{"formula": "tetragonal HfO₂:Y,Nb (P42/nmc, 3.12% Y and 3.12% Nb relative to all cations)", "case": "stress-free, one quasi-random Hf30YNbO64 cell", "xc": "r2SCAN+rVV10", "effective number of nearest neighbors of O": 3.2, "average first-shell bond length of O [Å]": 2.133}